When Ti substituting for Re in ReFe3 in P63/mmc (1 in 6) is calculated with DFT (PBE) (remark: doubtful: the average over energy may be far from the value at the Fermi level itself, and can even change the other way), the DOS near E_F (about ±0.4 eV) is 1.172 states/eV per atom.
When ThAsTe in P4/nmm is calculated with r²SCAN+SOC, the DOS near E_F (about ±0.4 eV) is 0.253 states/eV per atom.
We ran PW91 on In5Ta3 in Im-3m, #229 and found that its DOS near E_F (about ±0.4 eV) is 0.840 states/eV per atom.
When Mg5Ge in R32, #155 is calculated with DFT-LDA (remark: doubtful), the DOS near E_F (about ±0.4 eV) is 0.432 states/eV per atom.
When Hf4C3N in Pm-3m is calculated with r2SCAN meta-GGA, the DOS near E_F (about ±0.4 eV) is 0.159 states/eV per atom.
When ruthenium dioxide (RuO2) in P4_2/mnm, #136 is calculated with optB88-vdW, the DOS near E_F (about ±0.4 eV) is 0.620 states/eV per atom.
When a neutral arsenic self-interstitial in CuPt-ordered GaAs0.5Sb0.5 (28-atom cell) is calculated with PBE+D3, the DOS near E_F (about ±0.4 eV) is 0.122 states/eV per atom.
We ran DFT (PBE) on ordered Sn0.5Ge0.5Sb in P-3m1, #164 and found that its DOS near E_F (about ±0.4 eV) is 0.488 states/eV per atom.
We ran DFT (PBEsol) on Nb3AsP2 in Imm2, #44 and found that its DOS near E_F (about ±0.4 eV) is 0.265 states/eV per atom.
When copper-site lithium in CuAl2 in P-3m1, #164 (under +2% of biaxial strain in the (0001) plane ({111} on the underlying cubic axes), 1 in 9) is calculated with DFT (PBEsol), the DOS near E_F (about ±0.4 eV) is 0.310 states/eV per atom.
We ran DFT (PBEsol) on gold-site copper in β-AuTi3 (1 in 8) and found that its DOS near E_F (about ±0.4 eV) is 1.109 states/eV per atom.
When tin-site indium (3-fold site) in Sn2CGe in R3m, #160 (1 in 14) is calculated with DFT (PBEsol), the DOS near E_F (about ±0.4 eV) is 0.179 states/eV per atom.
When AlGa3AsSb3 in P3m1, #156 is calculated with r²SCAN+D3(BJ), the DOS near E_F (about ±0.4 eV) is 0.032 states/eV per atom.
We ran DFT (PBEsol) on Hf substituting for Zr in ZrOs2 in P63/mmc (1 in 12) and found that its DOS near E_F (about ±0.4 eV) is 0.889 states/eV per atom.
We ran PW91 on a neutral Na vacancy (9-fold site) in Na6GeSe in P-6m2 (24-atom cell) and found that its DOS near E_F (about ±0.4 eV) is 0.301 states/eV per atom.
We ran r2SCAN meta-GGA on silicon-site arsenic (next to 2 C) in Si3C in P-4m2, #115 (under +1.2% of biaxial strain in the (001) plane, 1 in 24) and found that its DOS near E_F (about ±0.4 eV) is 0.111 states/eV per atom.
We ran DFT (PBE) on titanium-site niobium in C54 titanium disilicide (1 in 12) and found that its DOS near E_F (about ±0.4 eV) is 0.345 states/eV per atom.
When Hf substituting for Ta (6-fold site) in Ta2NbN3 in P-62c (1 in 12) is calculated with r2SCAN meta-GGA, the DOS near E_F (about ±0.4 eV) is 0.091 states/eV per atom.
When platinum-site copper (site 3 of 4) in PbPt2O4 in P-1, #2 (1 in 8) is calculated with DFT (PBE), the DOS near E_F (about ±0.4 eV) is 0.344 states/eV per atom.
We ran DFT (PBEsol) on a neutral arsenic-on-phosphorus antisite defect in Pd2SrAsP in I4mm, #107 (25-atom cell) and found that its DOS near E_F (about ±0.4 eV) is 0.410 states/eV per atom.
We ran WC on AgTe2Se in I4/mmm, #139 and found that its DOS near E_F (about ±0.4 eV) is 0.430 states/eV per atom.
We ran DFT-LDA on a neutral aluminum-on-platinum antisite defect in fluorite-type platinum dialuminide (48-atom cell) and found that its DOS near E_F (about ±0.4 eV) is 0.369 states/eV per atom.
When Ga4P2NAs in Pm is calculated with r2SCAN meta-GGA, the DOS near E_F (about ±0.4 eV) is 0.017 states/eV per atom.
When carbon-site oxygen in Ge7C in P-43m, #215 (1 in 4) is calculated with GFN1-xTB (tight binding), the DOS near E_F (about ±0.4 eV) is 0.187 states/eV per atom.